Calculated properties

According to r2SCAN, substitutional Ni on the Co site at the coincidence-site interface of Si-terminated CoSi₂(111) and β-Si₃N₄(0001) (one solute per 0.49 nm² of interface, lattice-matched at 4:1 surface cells with a 0° twist, mismatch strain of -1.2% and -1.2% taken up by Si₃N₄) (remark: not checked against measurements; an idealized interface, with no sites tried inside the Si3N4; depends on the coverage, as the cell is narrow; the fracture surfaces are metastable) has a ΔEFS of a substitutional solute, bulk CoSi₂ site to CoSi₂ fracture surface (negative if bound) of -0.18 eV.
At the transition-state theory on HSE06-D3(BJ)//r2SCAN+rVV10 with a ωB97M-V cluster correction level, the reaction O-H* + BCl3 + H2O → O-BCl2* + HCl + H2O (first ligand exchange) on α-cristobalite SiO₂(101) surface with 4.9 single silanol groups/nm² (computational cell spanning 1.63 nm^2) (remark: r2SCAN+rVV10 missed its lab check on barriers; the products lie above the transition state) shows a log₁₀ of the barrier-crossing rate constant (s⁻¹) from an intermediate at 100 °C of 7.3, a log₁₀ of the barrier-crossing rate constant (s⁻¹) from an intermediate at 200 °C of 8.8, a log₁₀ of the barrier-crossing rate constant (s⁻¹) from an intermediate at 300 °C of 9.7 and a log₁₀ of the barrier-crossing rate constant (s⁻¹) from an intermediate at 400 °C of 10.4.
According to r2SCAN, Cl replacing N at the (10-12) twin boundary in TaN with the WC structure (solute swapped for a N atom 0.2 Å from the plane of the boundary, one per 0.69 nm² of boundary area) (remark: not checked against measurements) has a ΔE_seg from a substitutional site in bulk TaN (negative = attractive) of -2.58 eV.
At the r2SCAN+rVV10//rev-vdW-DF2 level, the reaction Rh(hfac)(CO)2* → Rh(CF3C(O)CC(CF3)O)(CO)2* + H* on Rh(211) precovered with 10.1 H per nm² (1.78 nm² cell, hfac: hexafluoroacetylacetonate) (remark: the same calculation in rev-vdW-DF2 missed its lab check on clean surfaces' barriers; the barrier may be far too high, as the path may not begin at the reactant's lowest pose; the slab's lower magnetic state isn't used) shows an activation energy from the adsorbed reactant of 1.48 eV and an Ea,app (from the gas-phase reactant) of -2.39 eV.
At the r2SCAN level, an extra Co atom in organosilicate glass (SiCOH) with one methyl group to three Si (charge +1, mean over cells) (remark: the glass is a bond-switching model) shows a Bader charge of Co in the initial-state minimum before the hop of 0.82 e, a M_tot at the migration IS of 2 Bohr magnetons, a nearest-neighbour distance of Co in the initial state of migration of 2.05 Å and an E_strain(IS) of the amorphous host, migration of 0.58 eV.
At the HSE06 level, N3≡Ga• + NH₂ near the polar-face SiO₂/GaN interface (0.7 Å into the GaN from its (0001) gallium-face interface with SiO₂ (interface 1)) (remark: one site in one model; the site was built around H, so may be tight; a lower structure may be missing; its depth differs with its charge; not checked against measurements) shows a binding energy of NH₂ at the defect relative to a free NH₂ radical (positive if bound), same charge +1 before and after of 1.41 eV.
At the harmonic transition-state theory on r2SCAN+rVV10//rev-vdW-DF2 level, SiH₂Cl₂* → SiH₂Cl* + Cl* on the Ni-terminated (100) surface of δ-Ni₂Si (b < a < c setting) with 2.9 PF₃/nm² preadsorbed (periodic surface cell of 1.05 square nanometres) (remark: the same calculation in rev-vdW-DF2 missed its lab check on clean surfaces' barriers; the layer rearranges into a higher form than its reference, and a lower one may exist; the barrier may be too low, as DFT didn't follow the whole path) shows a log₁₀(k_−1/s⁻¹), reverse step, per site with θ = 1 for each reacting adsorbate, T = 300 °C of 2.1 and a log10 of the reactive sticking probability at 300 °C, assuming no blocking by the layer of 0.0.
At the rev-vdW-DF2 level, Ni(iPr-dad)2 adsorbed on Al/Ni-terminated NiAl(110) precovered with 21.9 Ni per nm² (1.64 nm² cell, iPr-dad: 1,4-diisopropyl-1,4-diazabutadiene) shows a C–H bond length in the adsorbate of 1.15 Å.
According to HSE06, an O vacancy near the interface of amorphous La2O3 on amorphous HfO2 (5.4 Å into the amorphous HfO2 from interface 1, at a site bonded to 3 Hf) (remark: one site in one model; the carrier is trapped on other atoms nearby; not converged with the cell's size; this method missed its lab check) has an effective U for charge state 0 of 0.90 eV.
According to r2SCAN, an O atom (bonded to 4 In; 3.66 Å from the defect) at an O vacancy (charge +2; the missing O was bonded to 4 In; nearest metals In at 2.3 Å, In at 2.5 Å, In at 2.5 Å, In at 3.1 Å and In at 3.6 Å) in amorphous 10:1:1 indium-gallium-zinc oxide (remark: such values missed their lab check; a learned potential made the glass) has a nuclear quadrupole coupling constant C_Q of ¹⁷O of -1.43 MHz and an electric field gradient asymmetry parameter of 0.38.
At the RPBE//rev-vdW-DF2 level, adsorbed Hf(CH₃O) reacting with adsorbed H to give adsorbed Hf and adsorbed CH₃OH on Si-terminated HfSi(210) (axes b < c < a) (remark: the saddle is only one stage's, and another may be higher; the barrier may be too low, as DFT didn't follow the whole path; DFT didn't follow the whole path) shows an energy barrier measured from the isolated adsorbed reactants of 2.02 eV.
According to RPBE, a Pd monomer at a close-packed step on Nb(110) (remark: the slab's magnetism may be an artefact) has an energy change for attachment to the step from the lower terrace, relative to the terrace site of -0.347 eV.
According to r2SCAN+rVV10, the band of the C-H stretch of CH2 bonded to two C (the higher in wavenumber of 2 such; one mode per cell) at the reacting site after the step Ru(chd)(CO)3 → Ru(chd)(CO)2* + CO (chd = 1,3-cyclohexadiene) on β-Si3N4(0001) with 6.0 NH2 and 6.0 NH per nm² (1.5 nm² cell) (remark: not checked against measurements; the product may have lower forms) has an infrared band strength per cell for out-of-plane polarisation of 9.3 km/mol.
According to r2SCAN+rVV10, the band of the bend of SH bonded to Si and Zn (the lower in wavenumber of 2 such; one mode per cell) at the reacting site after the step S-H* + SiMe3(NMe2) → S-SiMe3* + HNMe2 on ZB ZnS(110) at a coverage of 1 H₂S per top-layer Zn (2/3 as H₂S*, 1/3 as SH* + H*) (slab model with a cell area of 1.2 nm²) (remark: the product may have lower forms) has a vibrational frequency in the harmonic approximation of 455 cm^-1 and a harmonic freq. (deuterated, H → D) of 333 cm^-1.
According to PW6B95-D3(BJ)//ωB97X-D3(BJ), the product complex of the gas-phase ligand exchange WH2Br3 + AlH3 → WH3Br2 + AlH2Br (doublet) (remark: not checked against measurements; strong spin-orbit coupling is left out) has an enthalpy change from the free reactants at 298 K of -189.3 kJ/mol.
At the PBEsol on HSE06 geometries level, a pair made of zirconium incorporated on the lanthanum sublattice and an oxygen-site vacancy (Zr_La–V_O) in A-type lanthanum sesquioxide (charge 0, spin 1/2, on the O site with 4 La at a mean 2.39 Å, about Cs symmetry, nucleus: La with 6 O at 2.34 to 2.78 Å, 3.76 Å from the atom with the most spin) (remark: hardly checked against measurements for such a metal; this charge is never the stable one; the orbital term is left out, and may be large; the isotropic part lacks core polarization) shows a ¹³⁹La Fermi contact hyperfine coupling of 48.0 MHz and an anisotropic ¹³⁹La hyperfine coupling constant b (A∥ = a + 2b) of 9.48 MHz.
At the r2SCAN+rVV10//rev-vdW-DF2 level, the reaction Ru(C6H6)* → Ru(cyclo[CCHCHCHCHCH])* + H* on Al/Ru-terminated RuAl(110) (remark: the same calculation in rev-vdW-DF2 missed its lab check; the slab's lower magnetic state isn't used) shows an activation energy from the adsorbed reactant of 0.84 eV.
At the r2SCAN level, a Ga dangling bond (backed by three N) with Mg in place of the Ga near the interface of HfO2 on GaN(0001) (0.7 Å into the GaN from its (0001) gallium-face interface with HfO₂ (interface 1)) (remark: one site in one model; shallow levels aren't counted) shows a stable charge state q for EF anywhere in the GaN band gap of 0.00 e.
At the HSE06 level, rhodium incorporated on the zirconium sublattice (Rh_Zr) in monoclinic zirconium(IV) oxide (charge +2, spin 3/2, about C1 symmetry, nucleus: O with 3 Zr at 2.06 to 2.14 Å, 5.25 Å from the atom with the most spin) (remark: a lower, rearranged state exists) shows a ¹⁷O isotropic hyperfine coupling constant of -2.68 MHz, an A_dip(¹⁷O) (A∥ = A_iso + 2A_dip) of -3.25 MHz, a site spin magnetisation (Voronoi-cell integration) of 0.057 electrons, a l = 0 projected spin population in the atom's PAW sphere of 0.001 electrons and a p contribution to the site's PAW-sphere spin magnetisation of 0.051 electrons.
At the rev-vdW-DF2 with HSE06 band edges level, Zn on Al's site in Al2SbAs [P-4m2] (an ordered alloy, with the pure elements as reservoirs) (remark: not checked against measurements) shows a formation energy for EF in the middle of the band gap of 0.67 eV and an equilibrium charge state for a mid-gap Fermi level of -1 e.
At the HSE06 level, polar orthorhombic (Pca21) Hf0.5Zr0.5O2 with Sr on 6.25% of the cation sites and Ta on 12.5% of the cation sites (stress-free, one quasi-random Hf13Zr13Ta4Sr2O64 cell) shows a tr(ε^S)/3 (static, relative) of 26.8, an εaa(0) at fixed strain, a being the long axis of 21.0, a constant-strain static dielectric constant, b-axis component of 30.5 and a static dielectric tensor component ε33 at fixed strain, with 3 along the polar axis c of 28.8.
According to HSE06 ΔSCF on r2SCAN+rVV10 geometries, an O atom (in OH; bonded to H, and to Ga of the surface) of reacted H2O (split into OH (on Ga) and H (on N)) on clean GaN(10-10) (adsorbate coverage of 1.01 per nm²) (remark: its lab check passed, but had no case like this; other products may be lower) has an O 1s BE (vs. E_vac of the adsorbate-free surface, one-point calibration to experiment) of 535.44 eV.
According to LAK on r2SCAN geometries, an In atom (neighbours O at 2.11, 2.18, 2.22, 2.32 and 2.50 Å; H at 1.75 Å; nearest metal In at 3.17 Å; 1.75 Å from the defect) at interstitial H (charge -1; as H on metal; nearest metals In at 1.8 Å, In at 2.1 Å, In at 2.8 Å, Ga at 3.1 Å and In at 3.2 Å) in amorphous In-Ga-Zn oxide (In:Ga:Zn = 2:1:1) (remark: such values missed their lab check, which had only other elements; a learned potential made the glass; usually not the lowest form at this charge) has a ¹¹⁵In nuclear quadrupole coupling constant (C_Q) of -389 MHz and an electric field gradient asymmetry parameter of 0.83.
According to rev-vdW-DF2 with spin-orbit coupling, the bilayer with ZrSe₂ below and ZrSSe above, AbC AcB stacking, ZrSSe layered S-Zr-Se from the bottom (registry given bottom first, anions in caps, strained to a shared lattice constant a) (remark: not checked against measurements; rough, as the gap is nearly or fully closed) has a valence band maximum at the Γ point with respect to the top-surface vacuum level of -5.519 eV, a fraction of the VBM state localized on layer 1 from the bottom of 99 %, a fraction of the VBM state localized on layer 2 from the bottom of 1 %, an E_CBM at M w.r.t. the vacuum above the top surface of -5.374 eV, a fraction of the CBM state localized on layer 1 from the bottom of 48 % and a fraction of the CBM state localized on layer 2 from the bottom of 52 %.